According to DFT (PBEsol), the (001) surface of lacunar spinel Mo4GaS8 [F-43m] (14.5-Å-thick slab) has a DOS within ~0.2 eV of E_F of 0.525 states/eV per atom, a spin polarization around the Fermi energy of -4.81 % and a maximum local spin moment of 0.062 μ_B. According to DFT (PBE), the (010) surface of orthorhombic FeNiB2 (iron nickel boride) [Pmc21] (11.7-Å-thick slab) (remark: doubtful) has a DOS within ~0.2 eV of E_F of 0.645 states/eV per atom. According to DFT-LDA, the (110) surface of cubic LiSc2Pt intermetallic [Fm-3m] (9.2-Å-thick slab) has a DOS within ~0.2 eV of E_F of 1.031 states/eV per atom. According to DFT-LDA, the (10-10) surface of dhcp Cu (8.9-Å-thick slab) (remark: doubtful: the k-mesh, or the interpolation on it, may be too coarse) has a DOS within ~0.2 eV of E_F of 0.346 states/eV per atom. According to r2SCAN+SOC, a two-dimensional (2D) nanosheet of trigonal TiPtSe2Te2 [P3m1] (number of layers: 2) has a DOS within ~0.2 eV of E_F of 0.344 states/eV per atom. According to DFT (PBE), monoclinic Na6ZnSn2 intermetallic [C2/m] has a DOS within ~0.2 eV of E_F of 0.111 states/eV per atom. At the RPBE level, the (110) surface of Co2ZnSn [P4/mmm] (4.3 Å film) shows a DOS within ~0.2 eV of E_F of 1.255 states/eV per atom, a spin polarization around the Fermi energy of -64.22 % and a maximum local spin moment of 1.363 μ_B. At the revPBE+D3(BJ) level, the (111) surface of L12 Mg3Sn (10.3-Å-thick slab) (remark: doubtful) shows a DOS within ~0.2 eV of E_F of 0.367 states/eV per atom. According to r2SCAN meta-GGA, the (110) surface of orthorhombic Fe2CoNi intermetallic [Pmmm] (6.1-Å-thick slab) has a DOS within ~0.2 eV of E_F of 0.975 states/eV per atom, a spin polarization around the Fermi energy of -74.38 % and a maximum local spin moment of 2.984 μ_B. According to optB88-vdW, 1T-TiSe2 has a DOS within ~0.2 eV of E_F of 0.287 states/eV per atom and a mean magnitude of the group velocity on the Fermi surface of 3.953 10⁵ m/s. At the DFT (PBE) level, orthorhombic ScTaGe4 (scandium tantalum germanide) [F222] shows a DOS within ~0.2 eV of E_F of 0.368 states/eV per atom. According to DFT (PBE), the (110) surface of α-LaC2 (5.5-Å-thick slab) has a DOS within ~0.2 eV of E_F of 0.327 states/eV per atom. According to DFT (PBE), the (100) surface of Cu2CoO3 [Pmmn] (5.7 Å film) (remark: not the ground state) has a DOS within ~0.2 eV of E_F of 0.665 states/eV per atom, a spin polarization around the Fermi energy of -1.57 % and a maximum local spin moment of 1.903 μ_B. According to DFT (PBEsol), the (001) surface of tetragonal MgMnGe (magnesium manganese germanide) [P4/nmm] (19.3-Å-thick slab) has a DOS within ~0.2 eV of E_F of 0.565 states/eV per atom and a maximum local spin moment of 2.077 μ_B. At the r2SCAN meta-GGA level, the (010) surface of Pd2GeSi [Pmc21] (18.8 Å film) shows a DOS within ~0.2 eV of E_F of 0.381 states/eV per atom. According to rev-vdW-DF2, the (001) surface of orthorhombic MoGe2 (molybdenum germanide) [Pnma] (4.3-Å-thick slab) has a DOS within ~0.2 eV of E_F of 0.848 states/eV per atom. According to DFT (PBEsol), the (110) surface of bcc Mo (13.4-Å-thick slab) has a DOS within ~0.2 eV of E_F of 0.829 states/eV per atom. According to DFT (PBE), the (010) surface of CoCuGaAs [Pmn21] (17.3 Å film) has a DOS within ~0.2 eV of E_F of 0.540 states/eV per atom. According to DFT (PBEsol), a (100) film of Ca3Hg2 (about 8 Å thick) (remark: doubtful) has a DOS within ~0.2 eV of E_F of 0.693 states/eV per atom. At the DFT (PBE) level, a slab cut parallel to the (111) plane of Ta (approximately 10 Å thick, with Ti on the outermost Ta sites) shows a DOS within ~0.2 eV of E_F of 1.411 states/eV per atom, a spin polarization around the Fermi energy of 8.25 % and a maximum local spin moment of 0.650 μ_B. At the DFT-LDA level, 2H-TaS2 [P63/mmc] shows a DOS within ~0.2 eV of E_F of 0.771 states/eV per atom. According to RPBE, Ni3Sn-type Mg3Cd has a DOS within ~0.2 eV of E_F of 0.314 states/eV per atom. According to DFT (PBEsol), a slab cut parallel to the (100) plane of CoNiSi4 (cobalt nickel silicide) (≈8-Å-thick layer, film plane {110} in the underlying cubic frame, outermost Co exchanged for Ir) has a DOS within ~0.2 eV of E_F of 0.327 states/eV per atom. According to DFT (PBEsol), a slab cut parallel to the (110) plane of CdO (cadmium oxide) (around 8 Å in thickness) (remark: doubtful) has a DOS within ~0.2 eV of E_F of 0.162 states/eV per atom. At the DFT (PBEsol) level, the (100) surface of monoclinic CoNiB2 (cobalt nickel boride) [P21/m] (7.4-Å-thick slab) shows a DOS within ~0.2 eV of E_F of 0.700 states/eV per atom. At the DFT-LDA level, orthorhombic Si2CGe [Pmn21] shows a DOS within ~0.2 eV of E_F of 0.182 states/eV per atom. According to WC, the (0001) surface of alpha-Ti [P63/mmc] (9.2-Å-thick slab) has a DOS within ~0.2 eV of E_F of 1.668 states/eV per atom. According to DFT (PBE), the (010) surface of AgInSn [Cm] (6.4 Å film) (remark: doubtful) has a DOS within ~0.2 eV of E_F of 0.375 states/eV per atom. According to DFT (PBEsol), orthorhombic FeSb2 (iron antimonide) [Pnnm] (remark: doubtful) has a DOS within ~0.2 eV of E_F of 0.492 states/eV per atom. At the DFT (PBE) level, hexagonal LaRu3SiSb [P-6m2] shows a DOS within ~0.2 eV of E_F of 0.864 states/eV per atom. At the DFT (PBE) level, rhombohedral SnGe (tin germanide) [R-3m] (remark: doubtful) shows a DOS within ~0.2 eV of E_F of 0.065 states/eV per atom. According to optB88-vdW, monoclinic NbSnS4 (niobium tin sulfide) [C2/m] has a DOS within ~0.2 eV of E_F of 0.404 states/eV per atom.